Task: estimate the PBEsol result for ScCu2Co (P4/mmm).
Answer: ΔHf -0.15 eV per atom

Task: estimate the HSE06 result for Ta4Ru (I4/m).
Answer: ΔHf -0.32 eV per atom